Computed values

Compound  System  Method  Remark  Result
reaction IrCl* + H* → Ir* + HCl* on Ir(111)  -  harmonic transition-state theory on optB88-vdW//rev-vdW-DF2  the same calculation in rev-vdW-DF2 missed its lab check on barriers; only an estimate, as no saddle converged  log10 of the forward rate constant in s⁻¹ (200 °C, per site at unit coverages) -7.7; log10 of the forward rate constant in s⁻¹ (300 °C, per site at unit coverages) -4.0; log10 of the forward rate constant in s⁻¹ (400 °C, per site at unit coverages) -1.4; log10 of the backward rate constant in s⁻¹ (300 °C, per site at unit coverages) 12.6
the reaction OH* → H* + O* on Sc/Si-terminated ScSi(010) (axes c < a < b)  -  harmonic transition-state theory on optB88-vdW//rev-vdW-DF2  the same calculation in rev-vdW-DF2 missed its lab check on barriers; the program warned about an electronic state  log10 of the forward rate constant in s⁻¹ (200 °C) 2.0; log10 of the forward rate constant in s⁻¹ (300 °C) 3.9; log10 of the forward rate constant in s⁻¹ (400 °C) 5.3; log10 of the backward rate constant in s⁻¹ (300 °C, per site at unit coverages) 1.0
the reaction NH2* + O* → NH* + OH* on Mo(110)  -  harmonic transition-state theory on RPBE//rev-vdW-DF2  -  log10 of the forward rate constant in s⁻¹ (200 °C, per site at unit coverages) 2.3; log10 of the forward rate constant in s⁻¹ (300 °C, per site at unit coverages) 4.1; log10 of the forward rate constant in s⁻¹ (400 °C, per site at unit coverages) 5.4; log10 of the backward rate constant in s⁻¹ (300 °C, per site at unit coverages) 6.3
CH2CHCHCH2* → CH2CHCHCH* + H* on Ru(10-15)  -  harmonic transition-state theory on optB88-vdW//rev-vdW-DF2  the same calculation in rev-vdW-DF2 missed its lab check on barriers  log10 of the forward rate constant in s⁻¹ (200 °C) 3.5; log10 of the forward rate constant in s⁻¹ (300 °C) 5.1; log10 of the forward rate constant in s⁻¹ (400 °C) 6.3; log10 of the backward rate constant in s⁻¹ (300 °C, per site at unit coverages) 7.6; log10 of the reaction probability per collision from the gas (300 °C) 0.0
the reaction CH3CH2CHC* → CH3CHCHC* + H* on Al/Ir-terminated IrAl(110)  -  harmonic transition-state theory on rev-vdW-DF2  this method missed its lab check on barriers  log10 of the forward rate constant in s⁻¹ (200 °C) 7.3; log10 of the forward rate constant in s⁻¹ (300 °C) 8.2; log10 of the forward rate constant in s⁻¹ (400 °C) 8.9; log10 of the backward rate constant in s⁻¹ (300 °C, per site at unit coverages) 8.3
elementary step *Al(C2H5)(acac) → *Al(C2H5) + *acac on the Al/Rh termination of RhAl(110)  acac: acetylacetonate  harmonic transition-state theory on optB88-vdW//rev-vdW-DF2  the same calculation in rev-vdW-DF2 missed its lab check on barriers; the surface itself rearranges; DFT didn't follow the whole path  log10 of the forward rate constant in s⁻¹ (200 °C) 1.8; log10 of the forward rate constant in s⁻¹ (300 °C) 3.9; log10 of the forward rate constant in s⁻¹ (400 °C) 5.3; log10 of the backward rate constant in s⁻¹ (300 °C, per site at unit coverages) 10.6
reaction Ti(CH3CH(CH3)O)* + H* → Ti* + CH3CH(CH3)OH* on Si-terminated C49-TiSi2(021) (axes a < c < b)  -  harmonic transition-state theory on rev-vdW-DF2  this method missed its lab check on barriers; only an estimate, as no saddle converged  log10 of the forward rate constant in s⁻¹ (200 °C, per site at unit coverages) -11.6; log10 of the forward rate constant in s⁻¹ (300 °C, per site at unit coverages) -7.3; log10 of the forward rate constant in s⁻¹ (400 °C, per site at unit coverages) -4.3; log10 of the backward rate constant in s⁻¹ (300 °C, per site at unit coverages) 10.3
the reaction SiFI2* → SiI2* + F* on Ni/Si-terminated NiSi(111)  -  harmonic transition-state theory on rev-vdW-DF2  this method missed its lab check on barriers; no saddle was found on the path  log10 of the forward rate constant in s⁻¹ (200 °C) 7.7; log10 of the forward rate constant in s⁻¹ (300 °C) 8.7; log10 of the forward rate constant in s⁻¹ (400 °C) 9.4
reaction Rh(Me-amd)* → Rh* + Me-amd* on Rh(111)  Me-amd: N,N'-dimethylacetamidinate  harmonic transition-state theory on RPBE//rev-vdW-DF2  the saddle has no imaginary mode on a rigid slab  log10 of the forward rate constant in s⁻¹ (200 °C) 12.4; log10 of the forward rate constant in s⁻¹ (300 °C) 12.5; log10 of the forward rate constant in s⁻¹ (400 °C) 12.6; log10 of the backward rate constant in s⁻¹ (300 °C, per site at unit coverages) 10.6
the reaction N2* → 2 N* on Al/Ni-terminated NiAl(110)  -  harmonic transition-state theory on r2SCAN+rVV10//rev-vdW-DF2  the same calculation in rev-vdW-DF2 missed its lab check on barriers  log10 of the forward rate constant in s⁻¹ (200 °C) -8.5; log10 of the forward rate constant in s⁻¹ (300 °C) -5.0; log10 of the forward rate constant in s⁻¹ (400 °C) -2.5; log10 of the backward rate constant in s⁻¹ (300 °C, per site at unit coverages) -11.8; log10 of the reaction probability per collision from the gas (300 °C) -18.5
step in which adsorbed BH3 and adsorbed Cl react to give adsorbed BH2 and adsorbed HCl on Cu(111)  -  harmonic transition-state theory on RPBE//rev-vdW-DF2  -  log10 of the forward rate constant in s⁻¹ (200 °C, per site at unit coverages) -0.8; log10 of the forward rate constant in s⁻¹ (300 °C, per site at unit coverages) 1.7; log10 of the forward rate constant in s⁻¹ (400 °C, per site at unit coverages) 3.5; log10 of the backward rate constant in s⁻¹ (300 °C, per site at unit coverages) 9.2
CH3N* ⟶ CH2N* + H* at the Ni-terminated (100) facet of δ-phase Ni2Si (lattice constants b < a < c)  -  harmonic transition-state theory on RPBE//rev-vdW-DF2  -  log10 of the forward rate constant in s⁻¹ (200 °C) 5.1; log10 of the forward rate constant in s⁻¹ (300 °C) 6.4; log10 of the forward rate constant in s⁻¹ (400 °C) 7.4; log10 of the backward rate constant in s⁻¹ (300 °C, per site at unit coverages) 7.4